formula, space group, case, functional, remark, surface energy per unit area [J m-2], lab value
body-centered cubic Mo (110), -, 11.2 Å film, optB86b-vdW, doubtful: it includes the strain energy of another functional's geometry, 3.2, "Mo (bcc, Im-3m): mean surface energy = 2.2 J/m²"
B1 YSb (001), -, 15.3 Å film, PBEsol, -, 0.6, -
Ba2LaSbO6, C2/m, "(010) surface, 12.1 Å film", rev-vdW-DF2, doubtful: it includes the strain energy of another functional's geometry, 1.4, -
α-TiO, C2/m, "(010) surface, 8.3 Å film", SevenNet-0 (machine-learned potential), -, 0.8, -